Simulation summary

Task: estimate the DFT (r2SCAN) result for an O atom (bonded to 1 In and 2 Ga; 2.97 Å from the defect) at an O vacancy holding two H (charge +2; as one H on metal and a hydroxyl; the missing O was bonded to 2 In, 1 Ga and 1 Zn; nearest metals Ga at 1.9 Å, Zn at 2.1 Å, In at 2.3 Å, In at 2.5 Å and Zn at 3.3 Å) in amorphous InGaZnO4 generated with a cooling rate of 3 K/ps (remark: not checked against measurements; a learned potential made the glass; without the cell's charged background, about 0.2 eV higher per unit of positive charge; with the core hole its sign may differ).
Answer: initial-state contribution to the O 1s binding energy shift from the average over O atoms in the defect-free film 0.08 eV and O 1s binding energy shift without final-state effects, relative to the same atom in the absence of the defect 0.24 eV